α-cristobalite SiO$_{2}$(101) with 4.9 F atoms per nm², etch step (*O)SiF3 + Cl(g) → *O• + SiClF3(g) (Cl• breaking the last Si-O back bond, from the Si side; once the site has reacted with 2 HF), 1.63 nm² cell by RPBE//r2SCAN+rVV10 (remark: r2SCAN+rVV10 missed its lab check on barriers; semilocal DFT tends to lower or remove radicals' barriers) → intrinsic activation energy (relative to the adsorbed reactant) 0.87 eV, reverse barrier height referenced to the adsorbed products 0.43 eV, overall barrier height with desorption, max(E$_{j}$ − E$_{i}$) for state j after state i 1.13 eV